According to GGA-PBEsol, Si on the Se site (Si_Se) in cadmoselite (CdSe) (1 in 18) has a total spin magnetic moment of the cell of 2 Bohr magnetons and a largest single-site spin moment (m_max) of 0.513 Bohr magnetons. According to PET-OMAD-S (machine-learned potential), Ca2Nb4Ir3Pt [Amm2, No. 38] has an E_form of -0.4 eV atom⁻¹. At the GGA-PBEsol level, C on the N site (C_N) (next to 3 Al and 1 Ga) in GaAl3N2P2 [Cm, No. 8] (1 in 8) shows a ΔE_sub of 1.9 eV. At the r²SCAN level, CoTe2 (100) [C2/m, No. 12] (9.6 Å film) shows a WF of 4.9 eV.